DFT results

Formula; System; Functional; Remark; Initial-state oxygen 1s core-electron binding energy minus its mean value in the film without defects [eV]; Initial-state contribution to the O 1s binding energy shift, referenced to the same atom with no defect present [eV]
amorphous phase of In-Ga-Zn-O with 2:3:1 cation stoichiometry; "O atom (bonded to 2 In, 1 Ga and 1 Zn; 3.71 Å from the defect) at interstitial H (charge +1; as a hydroxyl; nearest metals Ga at 2.5 Å, Ga at 2.6 Å, Ga at 2.6 Å, Zn at 2.7 Å and In at 2.8 Å)"; r2SCAN meta-GGA; "not checked against measurements; a learned potential made the glass; without the cell's charged background, about 0.2 eV higher per unit of positive charge; with the core hole its sign may differ"; -0.06; -0.29